DFT results

Al2Ga4SeS5 (Cm, no. 8) by DFT-LDA (remark: doubtful: it includes the strain energy of another functional's geometry) -> heat of formation -0.80 eV atom⁻¹
scandium sulfide (Sc6S5) (C2/m, no. 12) by SCAN+rVV10 -> heat of formation -1.98 eV atom⁻¹
Rb4Cu3AuO8 (Cm) by DFT (PBEsol) (remark: doubtful: it relaxed to a cell whose proportions differ from the given one's by over 8%) -> heat of formation -0.99 eV atom⁻¹
Sc6O3N2 (C2/m) by SevenNet-l3i5 (machine-learned potential) -> heat of formation -2.39 eV atom⁻¹
Y8C3N (R-3m, no. 166) by DFT (PBEsol) -> heat of formation -0.56 eV atom⁻¹
Mg-Zr-Pd compound MgZrPd2 (Fm-3m, no. 225) by r2SCAN meta-GGA -> heat of formation -0.71 eV atom⁻¹
iron indium nitride (Fe7InN2) (Fm-3m, no. 225) by SevenNet-l3i5 (machine-learned potential) -> heat of formation 0.01 eV atom⁻¹
Ba3AlGaGeSi (Cc, no. 9) by r2SCAN meta-GGA -> heat of formation -0.58 eV atom⁻¹
Pb3Sn2Se4Te (R3m) by r²SCAN+rVV10 (remark: doubtful: it includes the strain energy of another functional's geometry) -> heat of formation -0.53 eV atom⁻¹
hafnium tantalum silicide (HfTa2Si2) (P4/mbm, no. 127) by r2SCAN meta-GGA -> heat of formation -0.69 eV atom⁻¹
Fr2Sb3 (Fmmm) by r2SCAN meta-GGA -> heat of formation -0.47 eV atom⁻¹
TaAsO5 (P4/n) by TPSS (remark: doubtful: it includes the strain energy of another functional's geometry) -> heat of formation -1.96 eV atom⁻¹
manganese iron germanide (MnFeGe) (Pmmn, no. 59) by DFT-LDA (remark: doubtful: it includes the strain energy of another functional's geometry) -> heat of formation 0.00 eV atom⁻¹
NbSn2S4Se2 (C2/m, no. 12), ultrathin sheet, 1 layer by optB88-vdW (remark: doubtful: it includes the strain energy of another functional's geometry) -> heat of formation -0.46 eV atom⁻¹
Y3RhAgPdGa3 (P-6, no. 174) by rVV10 (remark: doubtful: it includes the strain energy of another functional's geometry) -> heat of formation -0.69 eV atom⁻¹
Ti2V2Si3 (C2/m) by r2SCAN meta-GGA -> heat of formation -0.46 eV atom⁻¹
indium(III) arsenate (I41/amd, no. 141) by WC (remark: doubtful: it includes the strain energy of another functional's geometry) -> heat of formation -1.23 eV atom⁻¹; vs measured: InAsO4 (phase not stated): formation enthalpy -233.8 kcal/mol (298 K)
barium strontium silver oxide (BaSr2Ag3O6) (C2/m, no. 12) by DFT (PBEsol) -> heat of formation -1.53 eV atom⁻¹
Ca2BiSbO7 (Imma, no. 74) by r2SCAN meta-GGA -> heat of formation -2.13 eV atom⁻¹
Ti-In-Bi compound Ti5In2Bi (I4/mmm, no. 139) by DFT (PBEsol) -> heat of formation -0.20 eV atom⁻¹
Li2HgSnS3Te (Cm, no. 8) by PET-OMAD-S+D3(BJ) (machine-learned potential) -> heat of formation -0.73 eV atom⁻¹
Ni8N (Fm-3m) by r²SCAN+rVV10 -> heat of formation 0.06 eV atom⁻¹
CdInGaGeN4 (I-4) by MACE-MPA-0+D3(BJ) (machine-learned potential) -> heat of formation -0.21 eV atom⁻¹
CsPSSe2 (Immm, no. 71) by HSE06 hybrid DFT -> heat of formation -0.69 eV atom⁻¹